Q: What does B3LYP-D4/C-PCM with 12 explicit outer waters give for [WF7]- (solvent: water) (capped octahedral, singlet)?
A: The mean bond length from W to F is 1.907 Å, the number of hydrogen bonds donated to the outer waters is 0.00 and the number of hydrogen bonds accepted from the outer waters is 3.

Task: estimate the B3LYP-D4/C-PCM with 12 explicit outer waters result for [WO2F4]²⁻(aq) (octahedral, S = 0).
Answer: mean bond length from W to F 2.003 Å, mean bond length from W to oxo 1.748 Å, number of hydrogen bonds donated to the outer waters 0.00 and number of hydrogen bonds accepted from the outer waters 8